## Cd5S4Te (I-4)
PET-OMat-S+D3(BJ) (machine-learned potential) results
C44: 22.24 GPa
ν (Hill average): 0.371
vL (polycrystal): 3.820 km/s
speed of sound (shear waves, polycrystal): 1.729 km/s
elastic Debye temperature θD: 193.8 K

## V2Pd (P4/nmm, no. 129)
PET-OMat-S (machine-learned potential) results
C44: 48.01 GPa
ν (Hill average): 0.382
vL (polycrystal): 5.332 km/s
speed of sound (shear waves, polycrystal): 2.333 km/s
elastic Debye temperature θD: 324.7 K